Si2Te3 (P-31m) by r2SCAN+rVV10 → theoretical band gap including spin-orbit coupling 0.00 eV [measured: Si2Te3 (P-31c): band gap = 2.2 eV]
Cu2ScO4 (C2/c) by r2SCAN (remark: without LO-TO splitting) → highest-frequency Γ mode without LO–TO splitting 680 1/cm